{"formula": "clean α-Al2O3(0001) slab", "case": "surface O atom (bonded to 3 Al, and to Al of the adsorbate; 0.2 Å below the adsorbate-free surface's top heavy atom; one of 3 alike) beside intact adsorbed AlMe3, coverage 0.73 per nm²", "xc": "r2SCAN+rVV10", "remark": "at best metastable, as a reacted form is lower", "shortest O–Al bond [Å]": 1.78, "O-Al bond length (max) [Å]": 2.01, "substrate–adsorbate bond distance d(O–Al) [Å]": 1.91}
{"formula": "amorphous InGaZnO4 (a-InGaZnO4)", "case": "O atom (bonded to 3 In and 1 Zn; 3.98 Å from the defect) at interstitial H (charge +1; as a hydroxyl; nearest metals Ga at 2.5 Å, Ga at 2.6 Å, In at 2.6 Å, Ga at 2.9 Å and Zn at 3.1 Å)", "xc": "DFT (r2SCAN)", "remark": "not checked against measurements; a learned potential made the glass; without the cell's charged background, about 0.2 eV higher per unit of positive charge; with the core hole its sign may differ", "initial-state O 1s core-level binding energy shift relative to the O average in the defect-free film [eV]": -0.10, "initial-state O 1s core-level binding energy shift relative to the same atom in the defect-free structure [eV]": 0.03}
{"formula": "zinc blende GaN co-doped with 4.17% Ca and 2.08% Nb on the cation sites", "case": "stress-free, one quasi-random Ga45Ca2NbN48 cell", "xc": "r2SCAN+rVV10", "effective number of nearest neighbors of N": 3.9, "mean bond distance of N to its bonded neighbours [Å]": 1.952}
{"formula": "amorphous indium gallium zinc oxide with an atomic ratio of In:Ga:Zn = 2:3:1", "case": "Ga atom (with a share of the trapped electrons; neighbours O at 1.83, 1.88 and 1.94 Å; nearest metal Ga at 2.48 Å; 1.69 Å from the defect) at an O vacancy (charge 0; the missing O was bonded to 1 In and 2 Ga; nearest metals Ga at 1.4 Å, Ga at 1.7 Å, In at 2.3 Å, Ga at 3.5 Å and Zn at 3.6 Å)", "xc": "DFT (r2SCAN)", "remark": "not checked against measurements; a learned potential made the glass; with the core hole its sign may differ", "initial-state Ga 1s core-level binding energy shift relative to the Ga average in the defect-free film [eV]": 0.12, "initial-state Ga 1s core-level binding energy shift relative to the same atom in the defect-free structure [eV]": 0.24}
{"formula": "loss of the CH3C(O)CHC(CH2)O ligand from Co(CH3C(O)CHC(CH2)O)* to the Co(0001) surface, leaving Co*", "xc": "r2SCAN+rVV10//rev-vdW-DF2", "remark": "this method puts whole depositions too far uphill", "surface reaction energy ΔE, each adsorbate in its own cell [eV]": 0.38}
{"formula": "reaction 31 NiCp2(g) + 6 Si2Cl6(g) + 49 H2(g) → Ni31Si12(s) + 62 CpH(g) + 36 HCl(g)", "xc": "ωB97M-V with measured sublimation enthalpies and rev-vdW-DF2's formation energy of the solid", "remark": "this method missed its lab check", "reaction enthalpy at 298 K [eV]": -18.73}
{"formula": "reaction Al(C2H5)2(EtCp)* → Al(C2H5)2* + (EtCp)* on Al/Ni-terminated NiAl(110)", "xc": "RPBE//rev-vdW-DF2", "remark": "only an estimate, as no saddle converged", "apparent activation barrier, referenced to the gas-phase reactant [eV]": 1.09}
{"formula": "methyl-terminated OSG (SiCOH) with Me/Si = 1.0 (Si22C22O33H66 cell)", "case": "one CO2 molecule", "xc": "transition-state theory on PBE0-D3(BJ) on r2SCAN+rVV10 geometries", "remark": "not checked against measurements; the glass is a bond-switching model; uncertain by an order of magnitude or more; a real film may be far more permeable; in some cells a lower path may be missing, or one of the path's saddles is unconfirmed, so the barrier may be too low, or the gas only turns or shifts at the saddle", "dilute-gas permeability at 25 °C (log10 of the value in mol/(m s Pa), median of 5 cells)": -17.3, "dilute-gas permeability at 200 °C (log10 of the value in mol/(m s Pa), median of 5 cells)": -16.3, "dilute-gas permeability at 400 °C (log10 of the value in mol/(m s Pa), median of 5 cells)": -15.8}
{"formula": "β-Si3N4", "sg": "P63/m", "case": "Mg on Si's site, neutral, 2 unpaired electrons", "xc": "DFT (r2SCAN)", "Mg off-centering distance d_off [Å]": 0.08}
{"formula": "bixbyite In2O3", "sg": "Ia-3", "case": "Al-C pair (Al_In–C_O), charge +2, C1 symmetry, local vibrational mode: the 6th highest of 7", "xc": "DFT (r2SCAN)", "remark": "the structure may be metastable in r2SCAN; may lie within the host's longitudinal optical band", "fraction of the mode's kinetic energy on an O atom 1.78 Å from the defect's Al (larger fraction of 2 such atoms)": 0.38, "fraction of the mode's kinetic energy on an O atom 1.78 Å from the defect's Al (smaller fraction of 2 such atoms)": 0.33, "fraction of the mode's kinetic energy localized on the defect's Al atom": 0.11}
{"formula": "(100)-(2×1) Si0.5Ge0.5 with one Cl on each dimer atom", "case": "etch step (*Ge)(*GeCl)(*Si)SiCl + HCl(g) → (*Ge)(*Si)SiCl2 + *GeHCl (HCl breaking the Si-Ge dimer bond), 1.22 nm² cell", "xc": "HSE06-D3(BJ)//r2SCAN+rVV10", "remark": "not checked against measurements; one random arrangement of the alloy", "adsorption energy of the unreacted molecule (negative = exothermic) [eV]": -0.18, "product energy with respect to the separated reactants [eV]": -0.13}
{"formula": "gas-phase dissociative electron attachment e⁻ + SiMe2(NiPr2) → SiMe2 + NiPr2⁻", "xc": "r2SCAN-D4//ωB97X-D3(BJ)", "remark": "not checked against measurements", "Eth (thermochemical, 0 K) [eV]": 2.18}
{"formula": "SiH3CH3 adsorbed on C54-TiSi2(111) with Si termination", "xc": "detailed balance with unit sticking on r2SCAN+rVV10//rev-vdW-DF2", "remark": "the same calculation in rev-vdW-DF2 missed its lab check on binding energies", "log10 k_des (s⁻¹) at 200 °C": 11.3, "log10 k_des (s⁻¹) at 300 °C": 12.0, "log10 k_des (s⁻¹) at 400 °C": 12.4}
{"formula": "HfZrO4", "sg": "Pc", "case": "vacancy of Hf, polar orthorhombic phase, Hf and Zr in alternate (001) planes, charge -3, spin 1/2, about C1 symmetry, nucleus: Hf with 7 O at 2.02 to 2.24 Å, 2.11 Å from the atom with the most spin", "xc": "hybrid DFT (HSE06)", "remark": "this charge is never the stable one", "net spin within the atom's Voronoi cell [electrons]": -0.012, "net s-electron spin within the atom's projector augmented-wave sphere [electrons]": -0.001, "atomic d spin population ρd (PAW sphere) [electrons]": -0.012}
{"formula": "TiB2", "sg": "P6/mmm", "case": "H migration by the interstitial mechanism, no tunneling, in the slowest direction, along [001]", "xc": "PBEsol + harmonic transition-state theory on rescaled r2SCAN geometries and vibrations", "remark": "not checked against measurements", "log₁₀[D(100 °C)/(m² s⁻¹)]": -27.8, "log₁₀[D(400 °C)/(m² s⁻¹)]": -18.0, "log₁₀[D(800 °C)/(m² s⁻¹)]": -13.5, "diffusion Ea (local Arrhenius slope, 400 °C) [eV]": 1.63, "log₁₀ of the diffusivity prefactor in m²/s at 400 °C": -5.8}
{"formula": "Hf(NH2)Cl2* fragmentation step giving HfCl2* + NH2* on a HfN(100) slab with an Hf/N mixed termination", "xc": "harmonic transition-state theory on RPBE//rev-vdW-DF2", "log10 of the forward rate constant in s⁻¹ at 200 °C": 3.2, "log10 of the forward rate constant in s⁻¹ at 300 °C": 4.9, "log10 of the forward rate constant in s⁻¹ at 400 °C": 6.1}
{"formula": "gas-phase dissociative ionization e⁻ + InMe(NMe3) → InMe⁺ + NMe3 + 2 e⁻", "xc": "ωB97M-V//ωB97X-D3(BJ)", "remark": "not checked against measurements", "Eth (thermochemical, 0 K) [eV]": 7.87}
{"formula": "cubic C", "sg": "Fd-3m", "case": "Au substitutional, neutral, 3 unpaired electrons, 1e20 defects/cm³, 300 K, relaxation-time approximation", "xc": "r2SCAN + T-matrix and Boltzmann transport", "remark": "this method missed its lab check; leaves out scattering by the defect's spin or reorientation", "ν at 50% cumulative κL [THz]": 13, "MFP below which phonons contribute 50% of the lattice thermal conductivity [nm]": 150}
{"formula": "orthorhombic HfSi", "sg": "Pnma", "case": "Cl interstitial", "xc": "DFT-PBEsol", "remark": "not checked against measurements", "E_f − E_f,min for Cl sites, Hf-rich limit bounded by zero native defect formation energy [eV]": 5.00, "E_f − E_f,min for Cl sites, Si-rich limit bounded by zero native defect formation energy [eV]": 2.68, "formation energy above that of the most favorable Cl site, for chemical potentials at the middle of their allowed range [eV]": 3.11}
{"formula": "H_O at the 180° domain wall on (010) in polar orthorhombic Hf0.5Zr0.5O2 (space group Pca2_1)", "case": "with the tetragonal pattern reversed and the polar layers in register, which is locally Pbca, cations ordered in planes that alternate along c, charge +1, defect at (0.25, 0.25, 0.25) of the non-polar parent's cell, 4-fold O site, one defect per 53 Å² of wall", "xc": "HSE06 on r2SCAN+rVV10 geometries", "remark": "not checked against measurements; uncorrected for its images' field, which can attract the wall", "Eb to the domain wall (positive if attractive) [eV]": -0.009, "absolute energy difference between the two domains [eV]": 0.008}
{"formula": "amorphous In-Ga-Zn oxide (In:Ga:Zn = 4:2:3)", "case": "O atom (bonded to 1 In, 1 Ga and 1 Zn at 1.82 to 2.07 Å), defect-free, quenched sample 3", "xc": "LAK on r2SCAN geometries", "remark": "such values missed their lab check; a learned potential made the glass", "C_Q (e²qQ/h) of ¹⁷O [MHz]": 3.90}
{"formula": "added Mg atom in a-SiBCN (8% H)", "case": "Fermi level at mid-gap", "xc": "PBEsol on r2SCAN geometries", "remark": "not checked against measurements; the glass is a bond-switching model; no lower charge was tried; the guest binds to a flaw of the glass in some cells; this method may prefer other sites", "equilibrium charge state [e]": 0.00}
{"formula": "gaseous AlFCl", "case": "name: chlorofluoroaluminium", "xc": "binary-encounter-Bethe (BEB) theory on Hartree-Fock orbitals with an ωB97M-V threshold", "remark": "not checked against measurements", "k_ion (Maxwellian electrons, kBT = 2 eV) [m³/s]": 2.1e-16, "k_ion (Maxwellian electrons, kBT = 3 eV) [m³/s]": 1.5e-15, "k_ion (Maxwellian electrons, kBT = 5 eV) [m³/s]": 9.3e-15, "k_ion (Maxwellian electrons, kBT = 10 eV) [m³/s]": 4.7e-14}
{"formula": "the reaction AlF* → Al* + F* on Ru(0001)", "xc": "r2SCAN+rVV10//rev-vdW-DF2", "remark": "this method puts whole depositions too far uphill", "surface reaction energy ΔE, each adsorbate in its own cell [eV]": 1.62}
{"formula": "gas-phase dissociative electron attachment e⁻ + Zr(NHMe)4 → Zr(NHMe)3⁻ + NHMe", "xc": "PBE0-D3(BJ)//ωB97X-D3(BJ)", "remark": "not checked against measurements", "Eth (thermochemical, 0 K) [eV]": 3.70}
{"formula": "an O vacancy with added N near the interface of amorphous Al2O3 on amorphous In3GaZn2O8", "case": "5.2 Å into the amorphous Al2O3 from interface 1", "xc": "HISS", "remark": "one site in one model; not checked against measurements", "binding energy Eb referenced to an isolated N atom, positive for a bound state, with the defect charge unchanged at +1 [eV]": 4.59, "binding energy Eb referenced to an isolated N atom, positive for a bound state, with the defect charge unchanged at 0 [eV]": 6.51}
{"formula": "amorphous indium gallium zinc oxide with an atomic ratio of In:Ga:Zn = 4:1:1", "case": "In atom (bonded to 6 O; 3.60 Å from the defect) at interstitial H (charge -1; as H on metal; nearest metals In at 1.9 Å, In at 2.1 Å, In at 2.9 Å, In at 3.0 Å and Zn at 3.4 Å)", "xc": "HSE06 on r2SCAN geometries", "remark": "such values missed their lab check, which had only other elements; a learned potential made the glass; usually not the lowest form at this charge; the sign means little, as η is near 1", "C_Q(¹¹⁵In) [MHz]": -253}
{"formula": "4H-SiC(11-20) that is otherwise covered with H", "case": "reaction C2H4(g) → C2H4* (addition to dangling bonds; one C atom bonds to the bare site) at a bare Si atom, a neighbouring C bears H, 1.07 nm² cell", "xc": "ωB97M-V//r2SCAN+rVV10", "remark": "not checked against measurements", "E_rxn (product vs. separated reactants) [eV]": -1.11}
{"formula": "monoclinic YAl3N4", "sg": "Cm", "case": "S-on-N substitution, an ordered alloy, on the 2a site with 4 Al neighbours at a mean 2.02 Å", "xc": "DFT (r2SCAN)", "distance between S and its nearest neighbor Al in the +1 charge state [Å]": 2.32, "S dopant offset from the lattice site at q = +1 [Å]": 0.06}
{"formula": "gas-phase reaction InH2(NH2) → InH(NH2) + H", "xc": "a collision-limit estimate on r2SCAN-D4//PBE0-D3(BJ)", "remark": "not checked against measurements", "upper bound on log10(k∞/s⁻¹) at 200 °C": -15.4, "upper bound on log10(k∞/s⁻¹) at 300 °C": -9.8, "upper bound on log10(k∞/s⁻¹) at 400 °C": -5.9}
{"formula": "CH2CHCCH(ads) → CHCHCCH(ads) + H(ads) on the Mo(110) surface", "xc": "r2SCAN+rVV10//rev-vdW-DF2", "remark": "the same calculation in rev-vdW-DF2 missed its lab check", "transition-state energy relative to the adsorbed reactant [eV]": 0.54, "apparent activation barrier, referenced to the gas-phase reactant [eV]": -4.82}
{"formula": "NiSi2", "sg": "Fm-3m", "case": "free-standing 0.62 nm thick (111) film, 6 atomic layers, both faces Si-terminated and cut 0.78 Å above the next Ni layer, with 8 H atoms/nm² adsorbed in an ordered layer on the top face, 300 K, current along [1-21]", "xc": "RPBE on rescaled r2SCAN geometries", "remark": "not checked against measurements; for the clean film: a slightly lower magnetic state may exist", "G_bal/G_bal,clean along the same crystal direction": 0.824}